| formula | system | method | remark | result |
|---|---|---|---|---|
| InAs (F-43m) with Ge on 3.7% of the As sites (6.6×10²⁰ cm⁻³) | periodic array of neutral dopants, at the undoped r2SCAN+rVV10 lattice, no spin-orbit coupling | HSE06 on r2SCAN geometries | this method missed its lab check | calculated band gap change of the undoped host at the same hole concentration in a jellium background -0.012 eV; shift of the absorption edge to higher energy in the dopant-free host with the same number of holes in jellium 0.408 eV; optical effective mass m*_opt of the dopant-free host with as many holes and a uniform neutralizing background 0.455 m₀; unscreened plasma frequency ħω_p (undoped host, same hole density, compensating jellium) 1.41 eV |
| bulk ZnO (P63mc) in which antimony occupies 6.25% of the zinc positions (impurity density 2.6×10²¹ cm⁻³) | periodic array of neutral dopants, at the undoped r2SCAN lattice, site symmetry 1, no spin-orbit coupling | LAK on r2SCAN geometries | the same calculation in HSE06 missed its lab check; another form is close in energy, and other methods may prefer it | calculated change in E_g on adding as many electrons to the undoped host in jellium -0.026 eV; increase in the absorption threshold energy on adding the same number of electrons to the undoped host in jellium 1.948 eV; optical effective mass for the same electron doping modelled by a uniform neutralising background instead of dopants 0.579 m₀; bare free-carrier plasmon energy of the impurity-free host with the same number of added electrons in jellium 2.51 eV |
| heavily doped Si (Fd-3m) with Al substituting for 0.463% of the host atoms (2.3×10²⁰ cm⁻³) | periodic array of neutral dopants, at the undoped r2SCAN lattice, no spin-orbit coupling | r2SCAN | the same calculation in HSE06 missed its lab check | calculated band gap change of the undoped host at the same hole concentration in a jellium background 0.005 eV; optical effective mass m*_opt of the dopant-free host with as many holes and a uniform neutralizing background 0.333 m₀; unscreened plasma frequency ħω_p (undoped host, same hole density, compensating jellium) 0.975 eV |
| bulk ZnO (P63mc) in which scandium occupies 6.25% of the zinc positions (impurity density 2.6×10²¹ cm⁻³) | periodic array of neutral dopants, at the undoped r2SCAN lattice, no spin-orbit coupling | TASK on r2SCAN geometries | the same calculation in HSE06 missed its lab check | calculated change in E_g on adding as many electrons to the undoped host in jellium -0.145 eV; increase in the absorption threshold energy on adding the same number of electrons to the undoped host in jellium 1.833 eV; optical effective mass for the same electron doping modelled by a uniform neutralising background instead of dopants 0.556 m₀; bare free-carrier plasmon energy of the impurity-free host with the same number of added electrons in jellium 2.56 eV |
| 2H-WSe2 (P63/mmc) with Nb on 12.5% of the W sites (2.0×10²¹ cm⁻³) | bulk layered crystal, periodic array of neutral dopants, at the undoped r2SCAN+rVV10 lattice, no spin-orbit coupling | HSE06 on r2SCAN+rVV10 geometries | this method missed its lab check | calculated band gap change of the undoped host at the same hole concentration in a jellium background -0.036 eV |
| bulk ZnO (P63mc) in which hydrogen occupies 6.25% of the oxygen positions (impurity density 2.6×10²¹ cm⁻³) | periodic array of neutral dopants, at the undoped r2SCAN lattice, site symmetry 3m, no spin-orbit coupling | HSE06 on r2SCAN geometries | this method missed its lab check; another form is close in energy, and other methods may prefer it | calculated change in E_g on adding as many electrons to the undoped host in jellium -0.273 eV; increase in the absorption threshold energy on adding the same number of electrons to the undoped host in jellium 1.819 eV; optical effective mass for the same electron doping modelled by a uniform neutralising background instead of dopants 0.531 m₀; bare free-carrier plasmon energy of the impurity-free host with the same number of added electrons in jellium 2.62 eV |
| heavily doped Ge (Fd-3m) with Tl substituting for 1.56% of the host atoms (6.8×10²⁰ cm⁻³) | periodic array of neutral dopants, at the undoped r2SCAN lattice, no spin-orbit coupling, conduction band edge taken at L | HSE06 on r2SCAN geometries | this method missed its lab check; the band edge that is followed isn't the host's outermost in this method | calculated band gap change of the undoped host at the same hole concentration in a jellium background -0.015 eV |
| 3C-SiC (F-43m) with Bi on 3.7% of the Si sites (1.8×10²¹ cm⁻³) | periodic array of neutral dopants, at the undoped r2SCAN lattice, no spin-orbit coupling | TASK on r2SCAN geometries | the same calculation in HSE06 missed its lab check | calculated change in E_g on adding as many electrons to the undoped host in jellium -0.053 eV; optical effective mass for the same electron doping modelled by a uniform neutralising background instead of dopants 0.354 m₀; bare free-carrier plasmon energy of the impurity-free host with the same number of added electrons in jellium 2.64 eV |
| Hf-doped ZnO (P63mc, 1.39% of Zn sites substituted, 5.9×10²⁰ cm⁻³) | periodic array of neutral dopants, at the undoped r2SCAN lattice, no spin-orbit coupling | r2SCAN | the same calculation in HSE06 missed its lab check | calculated change in E_g on adding as many electrons to the undoped host in jellium -0.025 eV; increase in the absorption threshold energy on adding the same number of electrons to the undoped host in jellium 1.335 eV; optical effective mass for the same electron doping modelled by a uniform neutralising background instead of dopants 0.469 m₀; bare free-carrier plasmon energy of the impurity-free host with the same number of added electrons in jellium 1.86 eV |
| heavily doped β-Ga2O3 (C2/m) in which Si occupies 1.67% of the Ga positions (N_Si = 6.3×10²⁰ cm⁻³) | periodic array of neutral dopants, site beside 4 O, at the undoped r2SCAN lattice, no spin-orbit coupling | TASK on r2SCAN geometries | the same calculation in HSE06 missed its lab check | calculated change in E_g on adding as many electrons to the undoped host in jellium -0.024 eV; increase in the absorption threshold energy on adding the same number of electrons to the undoped host in jellium 0.761 eV; optical effective mass for the same electron doping modelled by a uniform neutralising background instead of dopants 0.405 m₀; bare free-carrier plasmon energy of the impurity-free host with the same number of added electrons in jellium 1.47 eV |
| Si3Ge (P-4m2) with As on 2.08% of the Ge sites (2.5×10²⁰ cm⁻³) | ordered alloy, periodic array of neutral dopants, at the undoped r2SCAN lattice, no spin-orbit coupling | TASK on r2SCAN geometries | the same calculation in HSE06 missed its lab check | calculated change in E_g on adding as many electrons to the undoped host in jellium -0.010 eV |
| Mg-substituted InAs (F-43m, 3.7% Mg occupancy on the In site, 6.6×10²⁰ cm⁻³) | periodic array of neutral dopants, at the undoped r2SCAN+rVV10 lattice, no spin-orbit coupling | HSE06 on r2SCAN geometries | this method missed its lab check | calculated band gap change of the undoped host at the same hole concentration in a jellium background -0.012 eV; shift of the absorption edge to higher energy in the dopant-free host with the same number of holes in jellium 0.408 eV; optical effective mass m*_opt of the dopant-free host with as many holes and a uniform neutralizing background 0.455 m₀; unscreened plasma frequency ħω_p (undoped host, same hole density, compensating jellium) 1.41 eV |